Simulation summary

* Sr2Ca2Mg2P2BiSb (Cm): r2SCAN meta-GGA energy of formation -1.14 eV/atom
* Ca2LaFeO6 (Fm-3m): SCAN (remark: not the ground state) energy of formation -2.53 eV/atom
* YAlB (Cmcm): AM05 volume 17.0 Å³/atom
* Mg6TeS5 (Pm): r2SCAN meta-GGA mean distance from S to its 4 nearest neighbours 2.474 Å, mean distance from Te to its 4 nearest neighbours 2.704 Å